Relaxed structures from a DFT study of the gas-phase reaction Si(CH3)2(N(CH3)2)2 + Si(OH)3(Si(OH)3) → Si(CH3)2(N(CH3)2)(Si(OH)3) + Si(OH)3(N(CH3)2); second reactant: a molecular model of an oxygen vacancy, surface modeled: silica

They can include metastable forms and fragments. Learned potentials proposed many of the starting structures.

A free molecule (4 C, 15 H, 1 N, 3 O and 2 Si atoms, singlet), relaxed in ωB97X-D3(BJ):
25
pbc="F F F"
C -0.4 -0.978 2.336
H 0.298 -1.818 2.533
H -1.375 -1.404 2.06
H -0.532 -0.431 3.287
N 0.08 -0.08 1.299
C 1.337 0.559 1.661
H 1.218 1.166 2.577
H 1.681 1.227 0.855
H 2.147 -0.174 1.852
Si -0.127 -0.481 -0.39
C 1.219 -1.605 -1.051
H 2.211 -1.14 -0.939
H 1.063 -1.803 -2.124
H 1.227 -2.573 -0.523
C -1.797 -1.296 -0.622
H -2.606 -0.693 -0.181
H -2.003 -1.402 -1.699
H -1.83 -2.302 -0.176
Si -0.14 1.612 -1.401
O -0.89 1.757 -2.865
H -1.818 2.008 -2.827
O -0.984 2.607 -0.381
H -0.968 2.305 0.536
O 1.422 2.082 -1.631
H 1.568 2.857 -2.185

The products' complex (6 C, 24 H, 2 N, 6 O and 3 Si atoms, singlet), relaxed in ωB97X-D3(BJ):
41
pbc="F F F"
C -0.576 3.122 2.489
H 0.065 3.837 3.036
H -0.92 2.356 3.198
H -1.458 3.665 2.11
N 0.138 2.488 1.38
C 0.639 3.471 0.416
H 1.327 4.196 0.888
H 1.176 2.956 -0.392
H -0.204 4.029 -0.026
Si -0.532 -1.334 -1.54
C -1.326 -2.851 -2.298
H -1.588 -3.594 -1.53
H -2.257 -2.57 -2.817
H -0.656 -3.332 -3.029
C -0.101 -0.089 -2.866
H 0.472 -0.535 -3.694
H -1.028 0.332 -3.288
H 0.48 0.745 -2.441
N 0.948 -1.756 -0.679
C 2.129 -2.043 -1.493
H 2.057 -3.02 -2.011
H 3.027 -2.064 -0.854
H 2.276 -1.258 -2.247
C 0.796 -2.731 0.401
H 0.748 -3.768 0.018
H 1.648 -2.664 1.099
H -0.122 -2.53 0.97
O -1.908 -0.982 1.41
H -2.674 -0.877 1.987
Si -2.053 -0.293 -0.108
O -3.578 -0.584 -0.669
H -4.108 0.206 -0.824
O -1.904 1.325 -0.032
H -1.135 1.721 0.47
Si 1.226 1.199 1.8
O 0.425 0.092 2.695
H -0.351 -0.345 2.307
O 1.856 0.587 0.435
H 1.477 -0.253 0.061
O 2.41 1.855 2.724
H 3.157 1.291 2.943

The reactants' complex (6 C, 24 H, 2 N, 6 O and 3 Si atoms, singlet), relaxed in ωB97X-D3(BJ):
41
pbc="F F F"
C 1.844 -0.032 1.611
H 2.021 0.876 2.212
H 2.174 0.185 0.588
H 2.472 -0.841 2.033
N 0.421 -0.36 1.636
C -0.063 -0.544 3.005
H 0.101 0.375 3.591
H -1.145 -0.745 3.007
H 0.444 -1.382 3.52
Si -0.346 -1.415 0.465
C -0.489 -3.152 1.148
H 0.485 -3.542 1.485
H -1.182 -3.198 2.002
H -0.875 -3.833 0.372
C -2.038 -0.738 0.093
H -1.985 0.201 -0.478
H -2.643 -1.457 -0.48
H -2.571 -0.523 1.032
N 0.616 -1.43 -0.998
C -0.099 -1.655 -2.259
H -0.465 -2.696 -2.352
H 0.58 -1.458 -3.105
H -0.943 -0.962 -2.354
C 1.84 -2.23 -0.946
H 1.638 -3.305 -1.112
H 2.55 -1.893 -1.72
H 2.335 -2.127 0.029
O -0.174 4.641 0.602
H -0.022 5.24 -0.136
Si -0.72 3.146 0.179
O -0.571 2.25 1.529
H -0.277 1.313 1.442
O -2.307 3.225 -0.319
H -2.951 3.56 0.314
Si 0.246 2.305 -1.762
O 0.898 3.622 -2.508
H 1.479 3.461 -3.259
O 1.418 1.177 -1.638
H 1.134 0.268 -1.374
O -0.992 1.62 -2.627
H -1.841 2.053 -2.469
